Simulation summary

With LC-ωPBE-D3(BJ)/SMD//B3LYP-D4, we obtain for the oxidation of the Si–H bond in SiH(OH)₂-H by H₂O₂ in aqueous solution (3 further explicit waters, etchant at 1 mol/L, a second alternative to the lowest path found, multistep oxidation) (remark: this method missed its lab check) a Gibbs energy of activation at 25 °C taken as the largest increase from the reactants or any preceding minimum of 150.4 kJ/mol.